Computed values

We ran SevenNet-l3i5 (machine-learned potential) on LaZrN2 (R-3m) and found that its energy of formation is -1.53 eV per atom. When Ni2Se3 (R-3m) is calculated with RPA@r2SCAN, the energy of formation is -0.24 eV per atom. We ran r2SCAN+SOC on GeSb2S2Te2 (Imm2) (remark: doubtful: it includes the strain energy of another functional's geometry) and found that its energy of formation is -0.07 eV per atom. When MnNi8Pt2Pd (Amm2) is calculated with MACE-MPA-0 (machine-learned potential), the energy of formation is -0.09 eV per atom. When Au8Al (C2/m) is calculated with BLYP (remark: doubtful: it includes the strain energy of another functional's geometry), the energy of formation is -0.03 eV per atom. When Pt6Te5S (R32) is calculated with PBEsol, the energy of formation is -0.15 eV per atom. When HfZr2NbS8 (I4/mmm) is calculated with MACE-MPA-0 (machine-learned potential), the energy of formation is -1.12 eV per atom. We ran rev-vdW-DF2 on WIn8 (I4/mmm) (remark: doubtful: it includes the strain energy of another functional's geometry) and found that its energy of formation is 0.35 eV per atom. When Zr3Co4Ge2Si2 (Immm) is calculated with mBEEF (remark: doubtful: it includes the strain energy of another functional's geometry), the energy of formation is -0.76 eV per atom. When C24Cl16N2 (P21/c) is calculated with rVV10, the energy of formation is -0.07 eV per atom. We ran r2SCAN on Au2Cu3 (R-3m) and found that its energy of formation is 0.04 eV per atom. We ran LDA on 2H-YCuO2 (P63/mmc) (remark: doubtful: it includes the strain energy of another functional's geometry) and found that its energy of formation is -2.61 eV per atom. When CdMn2GeO6 (R3) is calculated with r2SCAN, the energy of formation is -1.86 eV per atom. When Al4MnPd5 (P4/mmm) is calculated with SevenNet-l3i5 (machine-learned potential) (remark: not the ground state; doubtful: it relaxed to a cell whose proportions differ from the given one's by over 8%), the energy of formation is -0.77 eV per atom. We ran AM05 on AlPb2NbO6 (Amm2) (remark: doubtful: it includes the strain energy of another functional's geometry) and found that its energy of formation is -2.19 eV per atom. When LaAuZn (Pnma) is calculated with HSE06, the energy of formation is -0.70 eV per atom. When La4Tl2O (I4/mmm) is calculated with MACE-MPA-0 (machine-learned potential), the energy of formation is -1.09 eV per atom. We ran r2SCAN on Cs2TlRhF6 (Fm-3m) and found that its energy of formation is -2.43 eV per atom. We ran BEEF-vdW on RuW3Ni2Co2Al8 (Fmmm) and found that its energy of formation is -0.31 eV per atom. When ZrInAl2 (P4/mmm) is calculated with MACE-MPA-0 (machine-learned potential), the energy of formation is -0.33 eV per atom. When Ru2PtPdNi4 (Pmm2) is calculated with PBEsol, the energy of formation is 0.16 eV per atom. When RuCo3Ni2 (Amm2) is calculated with SevenNet-0 (machine-learned potential), the energy of formation is 0.09 eV per atom. When GaAlSe2 (I4/mcm) is calculated with PBEsol, the energy of formation is -0.58 eV per atom. When Ti2CSb (P63/mmc) is calculated with PBEsol, the energy of formation is -0.79 eV per atom.